First-principles data

Crystal & Space group & Method & Result \\
\hline
C16H15CdClN2O2S & P-1 & r²SCAN+rVV10 & elastic constant (C11) 26.4 GPa; elastic constant (C12) 13.1 GPa; elastic constant (C13) 9.3 GPa; elastic constant (C22) 17.5 GPa; elastic constant (C23) 8.3 GPa; elastic constant (C33) 27.4 GPa \\
Cs3KF4 & Cmmm & HSE06 hybrid DFT & computed band gap 7.2 eV \\
Ba3MgRh2O9 & P63/mmc & r2SCAN meta-GGA & nearest neighbours (Rh–O) 1.91 Å; nearest neighbours (Mg–O) 2.07 Å; nearest neighbours (Ba–O) 2.88 Å \\
LaWN3 (lanthanum tungsten nitride) & Amm2, no. 38 & r2SCAN meta-GGA & electrons per atom (filled shells, La 5d) 1.2; band centre from the Fermi level (filled shells, La 5d) -3.36 eV; electrons per atom (filled shells, La 4f) 0.2; band centre from the Fermi level (filled shells, La 4f) -2.05 eV; electrons per atom (filled shells, W 5d) 3.4; band centre from the Fermi level (filled shells, W 5d) -4.54 eV \\
K2ReH9 (potassium enneahydridorhenate) & P-62m, no. 189 & r2SCAN meta-GGA & energy of formation -0.3 eV/atom \\
C5H15NO6P2 & P-1, no. 2 & r²SCAN+rVV10 & field gradient Vzz (N) -4.06 ×10²¹ V/m²; field gradient's asymmetry (N) 0.41; quadrupole coupling size (N) 2.01 MHz; highest NQR line (N) 1.71 MHz \\
Tl2HgSn3Cl8 & R3m, no. 160 & r²SCAN+rVV10 & mean Bader basin volume (Tl) 38.5 Å³; mean Bader basin volume (Hg) 52.1 Å³; mean Bader basin volume (Sn) 22.5 Å³; mean Bader basin volume (Cl) 34.2 Å³ \\
C10H7ClN4O7 & P-1, no. 2 & r²SCAN+rVV10 & energy above hull 430 meV/atom; cohesive energy 4.91 eV/atom; density 1.80 g/cm³ \\
C22H18F4I2N2S2 & P-1 & r²SCAN+rVV10 & mean Bader charge (C) 0.10 e; mean Bader charge (H) 0.14 e; mean Bader charge (N) -1.29 e; mean Bader charge (S) -0.01 e; mean Bader charge (I) 0.24 e; mean Bader charge (F) -0.69 e \\
C6H2BrClI2 & P2_1, no. 4 & r²SCAN+rVV10 & computed band gap 3.0 eV \\
Ca4Nb2O9 & P2_1/c, no. 14 & r²SCAN with spin–orbit coupling & r2SCAN gap with the coupling 3.56 eV \\
RbTa3O6(SeO3)2 & P-3m1, no. 164 & r2SCAN meta-GGA & electron density of states mass 1.9 m_e; effective density of conduction states at 300 K 6.4e+19 per cm³; distance to the next conduction band 0.15 eV; hole mass 2.9 m_e; hole density of states mass 3.8 m_e; effective density of valence states at 300 K 1.9e+20 per cm³ \\
Li2CoW2O8 & P-1, no. 2 & r²SCAN+U & elastic constant (C11) 229 GPa; elastic constant (C12) 75.4 GPa; elastic constant (C13) 73.6 GPa; elastic constant (C22) 209 GPa; elastic constant (C23) 87.5 GPa; elastic constant (C33) 196 GPa \\
NaH6TeO6F & R3, no. 146 & r²SCAN+rVV10 & shear modulus 21.6 GPa; Young's modulus 55.3 GPa; Poisson ratio 0.28; density 3.31 g/cm³; hydrostatic bulk modulus 40.6 GPa; universal anisotropy index 0.73 \\
Y3Ir2Ge2 & Pbcm & r2SCAN meta-GGA & net moment 0.1 μB/atom \\
Ca3Zn4Ge4 & Immm, no. 71 & r2SCAN meta-GGA & elastic constant (C44) 52.3 GPa; elastic constant (C55) 35.4 GPa; elastic constant (C66) 29.7 GPa \\
ordered Mg0.5Zn0.5VO3 & Cm, no. 8 & r²SCAN+U & field gradient Vzz (Mg) -1.81 ×10²¹ V/m²; field gradient's asymmetry (Mg) 0.82; quadrupole coupling size (Mg) 8.73 MHz; highest NQR line (Mg) 2.38 MHz; field gradient Vzz (Zn) 9.51 ×10²¹ V/m²; field gradient's asymmetry (Zn) 0.54 \\
Ca2AgUS5 & Cmc2_1, no. 36 & r2SCAN meta-GGA & net moment 0.0 μB/atom \\
Ba3ThZr2O9 & P-3m1, no. 164 & r2SCAN meta-GGA & nearest neighbours (Zr–O) 2.08 Å; nearest neighbours (Th–O) 2.28 Å; nearest neighbours (Ba–O) 2.96 Å \\
Ca3Ga2Bi4 & C2/c, no. 15 & r²SCAN+rVV10 & mean Bader basin volume (Ca) 16.2 Å³; mean Bader basin volume (Ga) 21.3 Å³; mean Bader basin volume (Bi) 47.1 Å³ \\
Ag4Zn3Ga4 & Pmmm, no. 47 & r2SCAN meta-GGA & unscreened plasma energy of free electrons 7.18 eV; least unscreened plasma energy over polarisations 5.85 eV; lowest plasmon 11.62 eV; plasmonic quality −ε1/ε2 at 633 nm 1.3; sunlight absorbed by an opaque piece 18 %; daylight through a 10 nm film 18 % \\
GdTbO2S & P3m1, no. 156 & r²SCAN shifted to the HSE06 gap & refractive index at long wavelengths 2.18; electronic permittivity 4.75; refractive index at 589 nm 2.24; birefringence at long wavelengths 0.004; birefringence at 589 nm 0.003; Abbe number 29 \\
NaPbNpBr6 & P-31c, no. 163 & r²SCAN+rVV10 & energy of formation -1.6 eV/atom \\
RhAuBi3 & P2_1/c, no. 14 & r²SCAN+rVV10 & states at Fermi level with spin-orbit coupling 0.50 per eV per atom \\